Computed values

formula  system  theory  remark  common logarithm of the forward rate coefficient in s⁻¹, with zero-point correction, at 125 °C  common logarithm of the forward rate coefficient in s⁻¹, with zero-point correction, at 400 °C  log10 k_r (s⁻¹, ZPE-corrected, T = 125 °C)  log10 k_r (s⁻¹, ZPE-corrected, T = 400 °C)
a Si dangling bond (backed by three O) near the interface of SiO2 on Si(001) (model 2)  2.6 Å into the amorphous SiO2 from interface 1, total charge 0, reaction: Si• + H2O → Si-OH + H  HSE06 + transition-state theory with a kT/h prefactor  one path at one site in one model; not checked against measurements  2.3  6.8  -5.4  2.3